1. CaWO4 (I41/a): revTPSS longitudinal speed of sound 4.45 km/s, transverse speed of sound 2.31 km/s, Debye temperature 323 K; vs lab value: longitudinal speed of sound = 4.697 km/s (tetragonal, 293 K, Hill average of single-crystal elastic constants), transverse speed of sound = 2.466 km/s (tetragonal, 293 K, Hill average of single-crystal elastic constants), Debye temperature = 355 K
2. orthorhombic OsB2 (Pmmn): HSE06, corrected for spin-orbit coupling energy of formation -0.3 eV/atom